Calculated properties

InGaZnO4 quenched into the amorphous state at 270 K ps⁻¹, Ga atom (bonded to 4 O; 3.58 Å from the defect) at an O vacancy (charge 0; the missing O was bonded to 1 In, 1 Ga and 1 Zn; nearest metals Ga at 1.6 Å, In at 2.4 Å, Zn at 2.5 Å, Zn at 2.8 Å and In at 3.0 Å) / DFT-r2SCAN (remark: not checked against measurements; a learned potential made the glass; it may ionize in a larger cell; with the core hole its sign may differ) / initial-state Ga 1s core-level binding energy shift relative to the Ga average in the defect-free film 0.17 eV / Ga 1s BE shift (initial state only, same atom, defective minus pristine) 0.08 eV